gaseous Mn(C11H25NPTe)2 (C11H25NPTe has SMILES CC(C)[N-]P(=[Te])(C(C)(C)C)C(C)(C)C), from the crystal with space group P21/c, 4 formula units per primitive cell by r2SCAN on an unrelaxed geometry taken from a crystal (remark: the crystal's bond lengths may be wrong, to judge by measurements) -> energy of S = 3/2 above S = 5/2 133 kJ/mol, energy of S = 1/2 above S = 5/2 177 kJ/mol
single-layer MoS₂ nanosheet, one impact of a neutral 25 eV Ne atom, incident along the normal, aimed at a point 0.1 Å from the highest Mo atom, on a line that passes 1.77 Å from S at the top and 1.80 Å from S at the top, slab at 0 K, depths below the host's highest atom, negative above it by r2SCAN molecular dynamics (remark: one trajectory, not a mean) -> projectile depth after 32.2 fs -0.19 Å, projectile depth after 40.3 fs -0.85 Å, projectile depth after 47.9 fs -1.50 Å, projectile depth after 55.2 fs -2.15 Å
AlH(N(CH₃)₂)2 on the Al-terminated Ni₂Al₃(101̄1) slab by detailed balance with unit sticking on rev-vdW-DF2 (remark: this method missed its lab check on binding energies) -> desorption rate constant at 200 °C, log10(k/s⁻¹) -13.7, desorption rate constant at 300 °C, log10(k/s⁻¹) -7.9, desorption rate constant at 400 °C, log10(k/s⁻¹) -3.8
In-Zn-O in the amorphous phase (In:Zn at. ratio 5:1), O atom (bonded to 2 In and 1 Zn; 3.44 Å from the defect) at interstitial H (charge -1; as a hydroxyl; nearest metals Zn at 2.2 Å, In at 2.4 Å, In at 2.5 Å, In at 2.7 Å and In at 3.1 Å) by LAK on r2SCAN geometries (remark: such values missed their lab check; a learned potential made the glass; the structure isn't a minimum in HSE06; it may ionize in a larger cell; metals trap two of the electrons, and in HSE06 such forms are almost never as stable as charge +1; includes a lasting rearrangement of the glass) -> ¹⁷O NMR quadrupolar coupling parameter C_Q 5.04 MHz
gas-phase reaction V(N(CH₃)₂)4 + HCOOH → V(N(CH₃)₂)3(HCOO) + HN(CH₃)₂ by ωB97X-D3(BJ) -> newly formed V–O bond distance in product 1 2.01 Å, V–O Mayer bond order in the first product (new bond) 0.94, Hirshfeld charge q(V) in the first product 0.44 e, length of the newly formed H–N bond in the second product 1.01 Å, MBO(H–N) for the new bond in the second product 0.98
zinc-blende SiGe [F-43m], Sn on Ge's site next to a vacancy of Si, an ordered alloy, charge -1, spin 1/2, about Cs symmetry, nucleus: Si with 4 Ge at 2.39 to 2.40 Å, 7.14 Å from the atom with the most spin, mean of 2 alike by PBEsol on HSE06 geometries (remark: sensitive to the k-mesh) -> Voronoi atomic spin population ρ 0.012 electrons
Rh_Si defect 3.0 Å beneath the Co/Si-terminated (100) surface of CoSi by r2SCAN+rVV10 on rescaled rev-vdW-DF2 geometries (remark: the same calculation in rev-vdW-DF2 missed its lab check on pure metals; the slab may have a lower magnetic state; the clean slab may be magnetic) -> substitution energy of Rh for Si relative to bulk Rh and bulk Si 2.36 eV
substrate-free TiO₂ film (tetragonal rutile, P42/mnm) with (110) orientation and 6 layers of cations, 2×1 cell, bare, doped with 1 Be for Ti and 1 O vacancy per 38 Å² cell, dopants in the middle layers by LDA on r2SCAN+rVV10 geometries (remark: not checked against measurements) -> solution energy (taking up wurtzite BeO and giving off rutile TiO2) 2.049 eV per Be, absolute change in vacuum-level offset upon doping 0.07 eV